Calculated properties

Zn3S2F2 in P42/nmc; r2SCAN+rVV10; density 4.52 g/cm³; energy above competing phases 53 meV/atom; cohesive energy 3.48 eV/atom